DFT results

LAK on r2SCAN geometries run on a-InGaZnO4, O atom (bonded to 1 In, 1 Ga and 2 Zn; 2.85 Å from the defect) at an O vacancy (charge 0; the missing O was bonded to 2 Ga and 1 Zn; nearest metals Ga at 1.4 Å, Ga at 1.5 Å, Zn at 2.8 Å, In at 2.9 Å and In at 3.4 Å) (remark: such values missed their lab check; a learned potential made the glass; includes a lasting rearrangement of the glass) finished: quadrupole coupling C_Q of ¹⁷O = -2.37 MHz
CCSD(T)//ωB97X-D3(BJ) run on gas-phase dissociative ionization e⁻ + GaH3(py) → GaH3⁺ (as loosely held pieces) + pyridine + 2 e⁻, py: pyridine (remark: not checked against measurements) finished: thermochemical threshold energy at 0 K = 11.28 eV
HSE06 run on single N-for-O substitution in an amorphous oxide with cation composition In:Ga:Zn = 2:1:2, E_F at CBM, vs. ½N2 and ½O2, original O-site coordination: 1 Ga (1.82 Å) + 3 In (2.17, 2.27, 2.31 Å) (remark: a learned potential made the glass; not checked against measurements, and a related check on crystals missed; one site in one model) finished: formation energy (charge +1) = 5.72 eV, formation energy (charge -1) = 3.46 eV
RPBE run on interstitial N at the Σ5 (310)[001] symmetric tilt grain boundary in NiAl with the CsCl structure, areal solute density 1/0.78 nm⁻² (remark: not checked against measurements) finished: Rice-Wang change in the work of separation per solute atom (negative if embrittling) (solute left where the cleavage finds it) = -0.35 eV
a mean-field microkinetic model on rev-vdW-DF2 (worse than guessing on published processes) run on thermal ALD of Ir on Ir(111) using IrCl(CO)3 and CH3OH, doses: 10 Pa for 2 s then 100 Pa for 10 s, with 5 s purges (remark: this model missed its lab check; the model has no sink for the precursor's carbon, so any that stays limits growth; no growth of Ir; that may be false, as this functional puts deposition too far uphill; not yet steady) finished: net Ir growth per cycle (100 °C) = 0.00 atoms/nm²
r2SCAN+rVV10 run on OH-terminated m-ZrO2(-111) (4.5 bridging OH nm⁻²), Cl atom (bonded to Zr of the surface; accepting 2 H bonds from O) of reacted HCl (split into Cl (on Zr) and H (on O)), at a coverage of 0.75/nm² (remark: other products may be lower) finished: bond length Cl-Zr (to the surface) = 2.60 Å, shortest hydrogen-bond length from H to its acceptor (accepted from O) = 2.14 Å, height above the adsorbate-free surface's top heavy atom = 0.9 Å
HSE06 on r2SCAN+rVV10 geometries run on cubic (B1) Al0.67Sc0.33N with 6.25% Zn on the cation sublattice and 2.08% compensating vacancies on the N sublattice, stress-free, Al29Sc16Zn3N47 SQS supercell, one configuration (remark: the same calculation in r2SCAN+rVV10 missed its lab check) finished: energy relative to the wurtzite phase = 111.5 meV per formula unit
r2SCAN run on wurtzite gallium mononitride [P6_3mc], substitutional magnesium impurity at the gallium site next to a nitrogen-site vacancy (Mg_Ga–V_N), defect charge of +2 finished: Bader charge of Ga (mean over 2 atoms 3.9 Å from the defect's centre) = 1.61 e, Bader charge of N (mean over 2 atoms 4.2 Å from the defect's centre) = -1.59 e
RPBE//r2SCAN+rVV10 run on H-covered diamond(001)-2×1, reaction H* + H* → H2(g) (recombinative desorption) at the two atoms of one dimer (C-H and C-H), 1.01 nm² cell (remark: r2SCAN+rVV10 missed its lab check on barriers; a spin crossing wasn't calculated; its electronic state is in doubt; the saddle may be that of another motion) finished: activation barrier = 4.50 eV, reverse barrier (from the adsorbed products) = 1.13 eV, overall barrier (largest rise from any state to a later one, desorption included) = 4.50 eV
r2SCAN+rVV10 run on antipolar Pbca-ZrO2 with 3.12% of the host cations replaced by lanthanum and 3.12% by niobium, stress-free, Zr30LaNbO64 SQS supercell, one configuration finished: volume per cation site = 33.91 Å³
HSE06 run on near-interface V_O, SiO2 on the polar faces of GaN, a-SiO2/GaN(000-1) N-face, interface 2, 4.8 Å into the a-SiO2, site bonded to 2 Si, E_F = E_VBM(GaN), O2 molecule reference (remark: one site in one model; not checked against measurements) finished: formation energy (charge +1) = 4.43 eV, formation energy (charge 0) = 5.37 eV
ωB97M-V//ωB97X-D3(BJ) run on the gas-phase dissociation OsOF⁻ → OsO + F⁻ (remark: not checked against measurements; a ground state's spin is unsure; spin-contaminated; lacks the spin-orbit correction) finished: dissociation energy at 0 K = 4.96 eV
harmonic transition-state theory on optB88-vdW//rev-vdW-DF2 run on *CH2C → *CHC + *H over Co(0001) (remark: the same calculation in rev-vdW-DF2 missed its lab check on barriers) finished: log10 of the forward rate constant in s⁻¹ (200 °C) = 5.9, log10 of the forward rate constant in s⁻¹ (300 °C) = 7.1, log10 of the forward rate constant in s⁻¹ (400 °C) = 8.0, log10 of the backward rate constant in s⁻¹ (300 °C, per site at unit coverages) = 5.5
LAK + Landauer transport run on symmetric (221)[1-10] tilt GB (Σ = 9) in CsCl-type RuAl decorated with C interstitials, boundary loaded with 1.25 solute atoms per nm² (remark: the same calculation in r2SCAN missed its lab check on pure metals' clean boundaries; may not be converged) finished: specific resistance added to the clean boundary's = 0.233 fΩ m², specific resistance = 1.13 fΩ m², mean electron reflection probability = 60.9 %, Landauer conductance per area = 0.5376 ×10¹⁵ S/m²
ωB97M-V//PBE0-D3(BJ) run on gas-phase reaction PbH → Pb + H (remark: spin-orbit coupling is treated only roughly) finished: bond dissociation enthalpy at 298 K = 181.1 kJ/mol, Gibbs energy of reaction at 298 K and 1 bar = 160 kJ/mol, Gibbs energy of reaction at 500 K and 1 bar = 146 kJ/mol, Gibbs energy of reaction at 700 K and 1 bar = 130 kJ/mol
HSE06 run on YAl3N4 [Cm], cobalt interstitial (Co_i), atomically ordered alloy finished: distance from the Co atom to its nearest neighbour, N (charge +3) = 1.92 Å, distance from the Co atom to its nearest neighbour, N (charge +2) = 1.95 Å, distance from the Co atom to its nearest neighbour, N (charge +1) = 1.81 Å, distance from the Co atom to its nearest neighbour, N (charge 0) = 1.83 Å, distance from the Co atom to its nearest neighbour, N (charge -1) = 1.95 Å
PBE0-D3(BJ) on r2SCAN+rVV10 geometries run on Hf2Si2O5N2 (amorphous), reaction Si-O + H2O → Si-OH + H-O of one molecule with one Si-O bond, at one 1.62 Å bond selected for low transition-state and product energies, attacked Si coordinated by 3 O and 1 N, leaving O by 2 Si, Si–O–Si angle 132° (remark: barely checked against measurements; a learned potential made the glass; other bonds change too; probably about 0.2 eV too low, to judge by coupled cluster on molecules; the search is unsure in glasses with a metal; includes the molecule's move from another atom, where it may react more easily) finished: activation barrier (from the molecule's lowest state beside the bond) = 1.74 eV
RPBE//rev-vdW-DF2 run on CH3CH2I(ads) on Ru(0001) (remark: the same calculation in rev-vdW-DF2 missed its lab check) finished: adsorption energy (negative if bound) = -0.44 eV, formation energy (against CH4(g), HI(g) and H2(g)) = 1.02 eV
r2SCAN+rVV10 run on initially clean rutile TiO2(110) with 0.9 adsorbed HCl molecules per nm², reaction HCl(g) → HCl(surface, split or whole), 1.15 nm² surface cell (remark: not checked against measurements; sensitive to the slab's thickness) finished: mean reaction energy (from zero up to this coverage) = -1.54 eV
HSE06 run on ScPtP [Pnma], r2SCAN-relaxed structure, b < a < c (remark: its Fermi surface is small, so slight doping could change this greatly) finished: product ρλ of resistivity and mean free path (constant mean free path, along a) = 190 ×10⁻¹⁶ Ω m², product ρλ of resistivity and mean free path (constant mean free path, along b) = 113 ×10⁻¹⁶ Ω m², product ρλ of resistivity and mean free path (constant mean free path, along c) = 207 ×10⁻¹⁶ Ω m², product ρλ of resistivity and mean free path (constant mean free path, from the conductivity's mean over directions) = 159 ×10⁻¹⁶ Ω m²
ωB97M-V//PBE0-D3(BJ) run on gas-phase reaction RhH(CO)4 → Rh(CO)4 + H (remark: not checked against measurements) finished: reaction enthalpy at 298 K = 287.9 kJ/mol
r2SCAN run on wurtzite AlN doped with 41.7% Sc on the cation sites, (0001) film, in-plane biaxial strain -1%, a single quasi-random Al28Sc20N48 configuration (remark: the same calculation in r2SCAN+rVV10 missed its lab check; functionals disagree widely) finished: electromechanical coupling kt² = 18.0 %
HSE06 (relaxed in HSE06) run on interstitial O in amorphous In-Ga oxide (In:Ga = 1:2), at a site where it rests at charge 0 as a peroxide ion, with O bonded to Ga at 1.95 Å, In at 2.18 Å, and O bonded to In at 2.14 Å, In at 2.15 Å (remark: a learned potential made the glass; not checked against measurements, and a related check on crystals missed; one site in one model; includes a lasting rearrangement of the glass) finished: transition level below conduction band (0/-1) = 0.32 eV, transition level above valence band (0/-1) = 2.77 eV
r2SCAN+rVV10 run on AlCl3 on fluorinated cubic bixbyite Y2O3(111) with F_br at 3.1 nm⁻², undissociated, 0.52 molecules/nm² finished: shortest bond from adsorbate Cl to surface Y = 2.87 Å, shortest bond from adsorbate Al to surface O = 1.74 Å, largest change in Al-Cl bond length on adsorption = 0.145 Å